BaSrCuSi in Amm2 / DFT-r2SCAN / theoretical band-gap energy 0.00 eV
barium vanadium oxide BaV₃O₈ in P2₁/m, no. 11 / r2SCAN+U+rVV10 / theoretical band-gap energy 1.69 eV